HSE06 with independent particles run on bismuth thorium protactinium oxide (BiThPaO6) (Imm2), wavelength: 589 finished: HSE06 absorption coefficient at 589 nm = 0 per μm, ε∞ (HSE06-IPA) = 4.97, Abbe value based on the HSE06 electronic structure = 27.3